Computed values

Q: What does HSE give for the F-43m GaSb(100)/F-43m AlSb(100) heterojunction, coincidence cell 2?
A: The valence offset (film less substrate) is 0.47 eV.
When the interface of GaSb with AlSb is measured, the valence band offset is 0.42 eV (in size, AlSb grown on GaSb).

Q: What does dielectric-dependent PBE0 give for the a-Ho0.6Sc0.4O1.5/4H-SiC insulator-semiconductor interface (remark: a learned potential made the glass; 4f levels left out)?
A: The calculated insulator gap is 5.839 eV.

Q: What does a dielectric-dependent hybrid + spin-orbit coupling give for the BiScO3–Sr0.5Pb0.5Hf0.5Ti0.5O3 heterointerface, pseudomorphic on Sr0.5Pb0.5Hf0.5Ti0.5O3(001)?
A: The hole barrier from the first layer into the second is -0.023 eV, the calculated first layer's gap is 3.503 eV and the calculated second layer's gap is 3.413 eV.

Q: What does r2SCAN+rVV10 give for Cmcm KCuO2(010)/Fm-3m GeTe(100)?
A: The work of separation is 0.20 J/m², the shortest distance across is 3.47 Å and the interface dipole is -1.03 eV.